[SG4] rhombohedral cobalt platinum selenide (CoPt3Se8) (R-3m), two-dimensional structure, 2 layers: work function = 5.31 eV
[DFT-r2SCAN] Sc-Au-Ag compound ScAuAg, (110)-oriented slab, about 7 Å thick: work function = 4.12 eV
[HISS+SOC] orthorhombic Pd-Al compound Pd2Al(100) surface (Pnma), 5.4 Å film: work function = 4.31 eV
[DFT-HSE06] tetragonal zirconium ruthenium germanide (Zr2RuGe2) (P4/mbm), (100) surface, 16.1 Å film: work function = 4.02 eV
[DFT-r2SCAN] orthorhombic Sr-In compound Sr2In3(100) surface (Fdd2), 5.6 Å film: work function = 3.01 eV
[BEEF-vdW] V7Si (I4/mmm), (100) surface, 10.5 Å film: work function = 4.71 eV
[DFT-PBEsol] tetragonal V-Ru-Ag compound VRuAg2(101) surface (P4/nmm), 8.6 Å film: work function = 4.44 eV
[DFT-r2SCAN] monoclinic Sc-Pd-Au compound ScPdAu4(010) surface (C2/m), 17.3 Å film: work function = 4.80 eV
[BEEF-vdW] TiTa2W2Mo4 (C2/m), (100) surface, 19.2 Å film: work function = 4.47 eV
[optPBE-vdW] hexagonal titanium ruthenium aluminum nitride (Ti4RuAlN2) (P-6m2), (11-20) surface, 7.3 Å film: work function = 3.69 eV
[DFT-r2SCAN] rhombohedral Co-Ni-Al compound CoNiAl6(11-20) surface (R3m), 6.9 Å film: work function = 4.15 eV
[DFT-r2SCAN] hexagonal manganese germanide (MnGe) (P6/mmm), (10-10) surface, 15.9 Å film: work function = 4.46 eV
[DFT-r2SCAN] tetragonal Ti-Ir-Ga compound TiIr2Ga(100) surface (I4/mmm), 8.1 Å film: work function = 4.54 eV
[DFT-r2SCAN] rhombohedral Sr-Mg-Zn-In compound SrMg2Zn2In2(11-20) surface (R-3m), 4.6 Å film: work function = 3.71 eV
[DFT-PBEsol] orthorhombic La-Zn compound LaZn4(100) surface (Cmcm), 9.4 Å film: work function = 3.91 eV
[mBEEF] monoclinic platinum tin niobium sulfide (PtSnNb2S8) (Pm), two-dimensional structure, 1 layer: work function = 6.15 eV
[DFT-HSE06] WRu12 (Im-3), (001) surface, 3.6 Å film: work function = 4.67 eV
[DFT-r2SCAN] Lu2BiO2 (I4/mmm), (101) surface, 7.2 Å film (remark: doubtful): work function = 2.86 eV
[DFT-HSE06] cubic Sn-Au compound SnAu(110) surface (Pm-3m), 7.4 Å film (remark: doubtful): work function = 4.42 eV
[DFT (LDA)] Mg4Y3Cu2 (C2/m), (100) surface, 7.7 Å film: work function = 3.63 eV
[DFT-r2SCAN] orthorhombic tungsten molybdenum silicide (WMo2Si6) (Fmmm), (001) surface, 13.6 Å film: work function = 4.10 eV
[DFT-HSE06] monoclinic Mg-Pd-In compound Mg2Pd2In3(110) surface (C2/m), 7.8 Å film (remark: doubtful: the cells may differ in a second way, such as a distortion that only some of them made, so their differences needn't come from the stated change): work function = 3.77 eV
[HISS] trigonal Zn-Al compound Zn2Al7(10-10) surface (P-31m), 4.2 Å film: work function = 4.38 eV
[DFT-PBEsol] orthorhombic Y-Au-Sn compound Y6Au5Sn(010) surface (Cmmm), 7.6 Å film: work function = 3.36 eV